Calculated properties

TiTa2S4 (titanium tantalum sulfide) (C2/m, no. 12) was studied in DFT (r2SCAN), where its volume equals 17.5 Å³/atom.
Within DFT (r2SCAN), CuSc6Se3S2 (C2/m) is found to have a states at the Fermi level of 0.33 per eV per atom.
Within DFT (r2SCAN), the Y-Au-Zn compound Y4Au5Zn3 (Pm, no. 6) is found to have a volume of 20.6 Å³/atom.
Within DFT (r2SCAN), the Sr-Ag-Al-Sn compound SrAgAlSn2 (I-4m2, no. 119) is found to have a unscreened plasma energy of free electrons of 3.36 eV, a least unscreened plasma energy over polarisations of 2.80 eV, a lowest plasmon of 12.29 eV, a sunlight absorbed by an opaque piece of 45 %, a daylight through a 10 nm film of 16 % and a width of hyperbolic range of 0.00 eV.
SrPdTeO6 (P312, no. 149) was studied in DFT (r2SCAN), where its gap slope with pressure equals 19.0 meV/GPa, its computed gap slope with log volume equals -1.86 eV, its computed least direct gap slope with log volume equals -2.05 eV and its hydrostatic bulk modulus equals 97.7 GPa.
Within DFT (r2SCAN), Gd3NiSi2 (gadolinium nickel silicide) (Pnma, no. 62) is found to have an interband ε2 (0.5 eV) of 32, an interband ε2 (0.75 eV) of 28, an interband ε2 (1 eV) of 23, an interband ε2 (1.25 eV) of 22, an interband ε2 (1.5 eV) of 19 and an interband ε2 (2 eV) of 16.
Within DFT (r2SCAN), Ti3Co2Zn3 (P-62m) is found to have a bulk modulus of 135 GPa.
Within DFT (r2SCAN), the Ta-Nb-In compound Ta4Nb5In (P4/mmm, no. 123) is found to have a unscreened plasma energy of free electrons of 5.25 eV, a least unscreened plasma energy over polarisations of 2.40 eV, a lowest plasmon of 20.32 eV, a plasmonic quality −ε1/ε2 at 633 nm of 0.33, a sunlight absorbed by an opaque piece of 35 % and a daylight through a 10 nm film of 26 %.
Within hybrid DFT (HSE06), KRhH2Cl8 (P-1, no. 2) is found to have a computed least direct gap of 0.76 eV.
Within DFT (r2SCAN), Sc4In3Si (scandium indium silicide) (Pmm2, no. 25) is found to have a reflectance (450 nm) of 43 %, a reflectance (550 nm) of 46 %, a reflectance (633 nm) of 44 % and a reflectance (650 nm) of 43 %.
Within DFT (r2SCAN), the Y-Au-Al compound Y3Au2Al7 (R-3m, no. 166) is found to have a unscreened plasma energy of free electrons of 3.91 eV, a least unscreened plasma energy over polarisations of 3.34 eV, a lowest plasmon of 14.41 eV, a sunlight absorbed by an opaque piece of 40 %, a daylight through a 10 nm film of 17 % and a width of hyperbolic range of 0.00 eV.
Within DFT (r2SCAN), the Sc-Ti-Co compound Sc4TiCo5 (P4/mmm, no. 123) is found to have a states at the Fermi level per eV per atom of its element (Sc 3d) of 0.26, a states at the Fermi level per eV per atom of its element (Ti 3d) of 0.48 and a states at the Fermi level per eV per atom of its element (Co 3d) of 0.15.
the Sr-Ca-Cu-Al compound SrCaCu4Al2 (P-6m2, no. 187) was studied in DFT (r2SCAN), where its nearest neighbours (Cu–Al) equals 2.47 Å, its nearest neighbours (Ca–Cu) equals 2.85 Å and its nearest neighbours (Sr–Cu) equals 3.04 Å.
Within DFT (r2SCAN), Ti2Cr4Al3C3 (C2/c) is found to have an electrons per atom (filled shells, C 2p) of 3.2 and a band centre from the Fermi level (filled shells, C 2p) of -4.55 eV.
Within r²SCAN+rVV10, BaLaCuTe2Se (Cmcm, no. 63) is found to have an electron density of states mass of 0.57 m_e, an effective density of conduction states at 300 K of 1.1e+19 per cm³, a distance to the next conduction band of 0.45 eV, a hole mass of 0.78 m_e, a hole density of states mass of 0.91 m_e and an effective density of valence states at 300 K of 2.2e+19 per cm³.
Within r²SCAN+rVV10, InMo6Te6 (C2/m) is found to have a plasma frequency of 1.38 eV, a rms Fermi velocity of 2.14 ×10⁵ m/s, a resistivity times mean free path of 61.7 ×10⁻¹⁶ Ω m², a lowest plasma frequency of 0.47 eV, a highest plasma frequency of 1.91 eV and a resistivity times mean free path along best axis of 38.1 ×10⁻¹⁶ Ω m².